Computed values

With r2SCAN+rVV10, we obtain for monoclinic Ca2Pb3SnTe6 in #12 an avg. Bader charge (Ca) of 1.46 e, an avg. Bader charge (Pb) of 0.80 e, an avg. Bader charge (Sn) of 0.74 e and an avg. Bader charge (Te) of -1.01 e.
With r2SCAN, we obtain for cubic NbO in #221 an avg. Bader charge (Nb) of 1.32 e and an avg. Bader charge (O) of -1.32 e.
With r2SCAN, we obtain for rhombohedral ClCs8Ga11 in #167 an avg. Bader charge (Cs) of 0.71 e, an avg. Bader charge (Ga) of -0.44 e and an avg. Bader charge (Cl) of -0.87 e.
With r2SCAN, we obtain for Hf4Fe3Cu in P4/mmm an avg. Bader charge (Hf) of 1.28 e, an avg. Bader charge (Fe) of -1.30 e and an avg. Bader charge (Cu) of -1.19 e.
Calculations on monoclinic SbSe4Sn in #10 with r2SCAN+rVV10 yield an avg. Bader charge (Sn) of 1.35 e, an avg. Bader charge (Sb) of 1.11 e and an avg. Bader charge (Se) of -0.62 e.
Calculations on orthorhombic Au6Pd5Ti in #65 with r2SCAN yield an avg. Bader charge (Ti) of 1.65 e, an avg. Bader charge (Pd) of -0.04 e and an avg. Bader charge (Au) of -0.24 e.
Calculations on hexagonal AlGd3NiS7 in #173 with r2SCAN yield an avg. Bader charge (Gd) of 1.96 e, an avg. Bader charge (Ni) of 0.81 e, an avg. Bader charge (Al) of 2.36 e and an avg. Bader charge (S) of -1.29 e.
Calculations on tetragonal GdKNaNbO5 in #129 with r2SCAN yield an avg. Bader charge (K) of 0.85 e, an avg. Bader charge (Na) of 0.87 e, an avg. Bader charge (Gd) of 2.20 e, an avg. Bader charge (Nb) of 2.71 e and an avg. Bader charge (O) of -1.33 e.
Calculations on monoclinic AgHI in #12 with r2SCAN+rVV10 yield an avg. Bader charge (Ag) of 0.31 e, an avg. Bader charge (H) of -0.01 e and an avg. Bader charge (I) of -0.30 e.
Calculations on orthorhombic CuScSi2 in #63 with r2SCAN yield an avg. Bader charge (Sc) of 1.56 e, an avg. Bader charge (Cu) of -0.73 e and an avg. Bader charge (Si) of -0.41 e.
With r2SCAN, we obtain for orthorhombic AuCa3Pd2 in #65 an avg. Bader charge (Ca) of 1.35 e, an avg. Bader charge (Pd) of -1.36 e and an avg. Bader charge (Au) of -1.34 e.
With r2SCAN, we obtain for orthorhombic ordered Ta0.5Nb0.5W7 in #65 an avg. Bader charge (Ta) of 0.78 e, an avg. Bader charge (Nb) of 0.83 e and an avg. Bader charge (W) of -0.12 e.
Calculations on monoclinic AlAu6Ti in #12 with r2SCAN yield an avg. Bader charge (Ti) of 1.59 e, an avg. Bader charge (Au) of -0.55 e and an avg. Bader charge (Al) of 1.73 e.
With r2SCAN, we obtain for tetragonal As4Pd4Ti3 in #121 an avg. Bader charge (Ti) of 1.54 e, an avg. Bader charge (Pd) of -0.68 e and an avg. Bader charge (As) of -0.48 e.
Calculations on NiMnTe in F-43m with r2SCAN yield an avg. Bader charge (Ni) of -0.35 e, an avg. Bader charge (Mn) of 0.87 e and an avg. Bader charge (Te) of -0.52 e.
With r2SCAN+rVV10, we obtain for orthorhombic C6H7NO3S in #29 an avg. Bader charge (C) of 0.01 e, an avg. Bader charge (H) of 0.29 e, an avg. Bader charge (O) of -1.41 e, an avg. Bader charge (N) of -1.22 e and an avg. Bader charge (S) of 3.40 e.
Calculations on tetragonal CdGeRb2Te4 in #121 with r2SCAN+rVV10 yield an avg. Bader charge (Rb) of 0.78 e, an avg. Bader charge (Cd) of 0.60 e, an avg. Bader charge (Ge) of 0.47 e and an avg. Bader charge (Te) of -0.66 e.
With r2SCAN, we obtain for Ba6Y2Ti4O17 in P63/mmc an avg. Bader charge (Ba) of 1.59 e, an avg. Bader charge (Y) of 2.21 e, an avg. Bader charge (Ti) of 2.24 e and an avg. Bader charge (O) of -1.35 e.
Calculations on monoclinic Ba2Cs3NpS6 in #12 with r2SCAN+rVV10 yield an avg. Bader charge (Cs) of 0.79 e, an avg. Bader charge (Ba) of 1.47 e, an avg. Bader charge (Np) of 2.08 e and an avg. Bader charge (S) of -1.23 e.
Calculations on monoclinic Cu3Pd2Pt3 in #12 with r2SCAN yield an avg. Bader charge (Pd) of -0.05 e, an avg. Bader charge (Pt) of -0.31 e and an avg. Bader charge (Cu) of 0.34 e.
Calculations on monoclinic Ba2LiN4Re in #11 with r2SCAN yield an avg. Bader charge (Li) of 0.88 e, an avg. Bader charge (Ba) of 1.47 e, an avg. Bader charge (Re) of 2.17 e and an avg. Bader charge (N) of -1.50 e.
With r2SCAN, we obtain for orthorhombic CuPd14Te in #38 an avg. Bader charge (Pd) of -0.05 e, an avg. Bader charge (Cu) of 0.30 e and an avg. Bader charge (Te) of 0.45 e.
Calculations on orthorhombic Ge3HfRu3Sc2 in #38 with r2SCAN yield an avg. Bader charge (Sc) of 1.58 e, an avg. Bader charge (Hf) of 1.69 e, an avg. Bader charge (Ru) of -0.82 e and an avg. Bader charge (Ge) of -0.80 e.
With r2SCAN, we obtain for orthorhombic AuIn2Sr in #63 an avg. Bader charge (Sr) of 1.37 e, an avg. Bader charge (Au) of -1.30 e and an avg. Bader charge (In) of -0.03 e.
Calculations on monoclinic Mo2S3 in #11 with r2SCAN yield an avg. Bader charge (Mo) of 1.22 e and an avg. Bader charge (S) of -0.81 e.
With r2SCAN+rVV10, we obtain for rhombohedral CsLaSSe in #160 an avg. Bader charge (Cs) of 0.78 e, an avg. Bader charge (La) of 1.89 e, an avg. Bader charge (Se) of -1.31 e and an avg. Bader charge (S) of -1.36 e.
Calculations on orthorhombic InO4RhZn in #74 with r2SCAN yield an avg. Bader charge (Zn) of 1.34 e, an avg. Bader charge (In) of 1.95 e, an avg. Bader charge (Rh) of 1.33 e and an avg. Bader charge (O) of -1.15 e.
With r2SCAN+U, we obtain for triclinic CoCrF6K in #2 an avg. Bader charge (K) of 0.93 e, an avg. Bader charge (Co) of 1.56 e, an avg. Bader charge (Cr) of 2.07 e and an avg. Bader charge (F) of -0.76 e.
Calculations on tetragonal Co2Pd in #139 with r2SCAN yield an avg. Bader charge (Co) of 0.18 e and an avg. Bader charge (Pd) of -0.36 e.
With r2SCAN, we obtain for PdAlSi in F-43m an avg. Bader charge (Pd) of -2.16 e, an avg. Bader charge (Al) of 2.03 e and an avg. Bader charge (Si) of 0.13 e.
With r2SCAN, we obtain for tetragonal MnRu4Ta5 in #123 an avg. Bader charge (Ta) of 1.10 e, an avg. Bader charge (Mn) of -0.67 e and an avg. Bader charge (Ru) of -1.21 e.
With r2SCAN+U+rVV10, we obtain for NaCu2HfCl8 in P-1 an avg. Bader charge (Na) of 0.87 e, an avg. Bader charge (Cu) of 0.83 e, an avg. Bader charge (Hf) of 2.50 e and an avg. Bader charge (Cl) of -0.63 e.